Calculated properties

## YMn2PN [Cmcm], (100) surface, 5.4 Å film
HSE12s results
net moment: 1.81 μB per atom

## (1 0 0) CaMnSb2 surface [P4/nmm, no. 129], 4.3 Å film
HISS results
remark: not the ground state
net moment: 1.22 μB per atom

## In4TiVF2Cl8 [I4/mmm, no. 139]
PBEsol results
net moment: 0.19 μB per atom

## (0 0 1) rock-salt UAs surface, 8.5 Å film
rVV10 results
net moment: 1.23 μB per atom